DFT results

When ScAlTe<sub>3</sub> [R-3, rhombohedral] is calculated with CAM-B3LYP (remark: doubtful: it includes the strain energy of another functional's geometry), the alloy formation enthalpy from the R-3 parent compounds Sc<sub>2</sub>Te<sub>3</sub> and Al<sub>2</sub>Te<sub>3</sub> is 47.05 meV/atom.